{"compound": "low-cristobalite SiO2 (101) facet carrying trimethylsilyloxy groups at 2.4/nm² and OH at 2.4/nm²", "system": "C atom (in C5H2F6O2; bonded to O and 2 C, and to C of the surface) of reacted hexafluoroacetylacetone (enol) (turned into C6H5F6O2 (with CH3 from the slab, on Si)), θ = 0.61 nm⁻²", "method": "r2SCAN on r2SCAN+rVV10 geometries", "remark": "one of several forms of this termination; other products may be lower", "ground-state Bader charge of C [e]": 0.60, "final-state Bader charge of C, including the core-hole charge [e]": -0.48, "change in adsorbate Bader electron population from the ground state to the core-hole state (overestimates electron transfer)": 0.59}